Simulation summary

In3P2As in Pmm2
functional: r²SCAN
cell length a: 4.224 Å
unit cell dimension b: 12.68 Å
unit cell dimension c: 5.966 Å

Zr3NbCu2 in P4/mmm
functional: r²SCAN
cell length a: 3.272 Å
unit cell dimension c: 10.31 Å

Ba2Zn2Al in C2/m, Au substituting for Zn (9-fold site), 1 in 12
functional: GGA-PBEsol
cell length a: 11.32 Å
unit cell dimension b: 4.897 Å
unit cell dimension c: 11.39 Å
avg. dopant–NN distance (2 neighbors): 2.623 Å
volume change per atom: 0.087 %

ordered Mg0.5Zn0.5S0.5Se0.5 in Pm, As_{Se} (site 4 of 4), 1-in-8 replacement
functional: r²SCAN
cell length a: 6.982 Å
unit cell dimension b: 3.950 Å
unit cell dimension c: 13.18 Å
avg. dopant–NN distance (4 neighbors): 2.534 Å
volume change per atom: 0.085 %

Zr6FeSi2 in P31m, Zn substituting for Si, 1 in 6
functional: r²SCAN
cell length a: 7.569 Å
unit cell dimension c: 3.495 Å
avg. dopant–NN distance (9 neighbors): 2.937 Å
volume change per atom: 0.497 %

Pt7Sn in Fm-3m, Pd_{Pt} (next to 12 Pt), 1-in-28 replacement
functional: r²SCAN
cell length a: 7.964 Å
avg. dopant–NN distance (12 neighbors): 2.814 Å
volume change per atom: -0.086 %

MgIrAgIn in F-43m, Pt_{Ag}, 1-in-8 replacement
functional: r²SCAN
cell length a: 6.470 Å
avg. dopant–NN distance (8 neighbors): 2.765 Å
volume change per atom: -0.709 %

ordered Ge0.5Si3.5C in Cm
functional: r²SCAN
cell length a: 6.189 Å
unit cell dimension b: 3.574 Å
unit cell dimension c: 14.97 Å
theoretical density: 2.970 g/cm3
mean distance to the closest neighbouring atom: 2.122 Å
average bond length from Ge to its 4 closest atoms: 2.113 Å

ordered Mg0.75Hg0.25S in Cmmm, P_{S} (next to 2 Hg and 4 Mg), 1-in-16 replacement
functional: r²SCAN
cell length a: 7.445 Å
unit cell dimension b: 10.81 Å
unit cell dimension c: 3.734 Å
avg. dopant–NN distance (6 neighbors): 2.655 Å
volume change per atom: 0.674 %

WSnS4 in P-3m1
functional: r2SCAN+D3(BJ)
cell length a: 3.365 Å
unit cell dimension c: 24.64 Å

ordered Ta0.875Nb0.125N in C2
functional: r²SCAN
cell length a: 6.473 Å
unit cell dimension b: 5.088 Å
unit cell dimension c: 10.54 Å

RbScCr2O8 in C2/m
functional: r²SCAN
cell length a: 9.051 Å
unit cell dimension b: 5.607 Å
unit cell dimension c: 8.099 Å

YScInN3 in C2, Pb_{In} (site 1 of 2), 1-in-6 replacement
functional: r²SCAN
cell length a: 5.768 Å
unit cell dimension b: 10.03 Å
unit cell dimension c: 5.756 Å
avg. dopant–NN distance (6 neighbors): 2.482 Å
volume change per atom: 1.504 %

AuAlTe2 in I-42d
functional: r²SCAN
cell length a: 6.259 Å
unit cell dimension c: 12.24 Å
theoretical density: 6.639 g/cm3
mean distance to the closest neighbouring atom: 2.667 Å
average bond length from Al to its 4 closest atoms: 2.643 Å

Co$_2$B in I4/mcm, no. 140, sodium at the cobalt position, on 1 of 16 sublattice sites
functional: r²SCAN
cell length a: 4.984 Å
unit cell dimension c: 4.264 Å
avg. dopant–NN distance (15 neighbors): 2.533 Å
volume change per atom: 2.632 %

Pd3Te2 in Cmcm
functional: r²SCAN
cell length a: 3.902 Å
unit cell dimension b: 12.79 Å
unit cell dimension c: 7.950 Å
theoretical density: 9.620 g/cm3
mean distance to the closest neighbouring atom: 2.714 Å
minimum interatomic distance: 2.656 Å
experiment: density 9.87 g/cm³ (Rh3Te2 type, X-ray density, X-ray diffraction)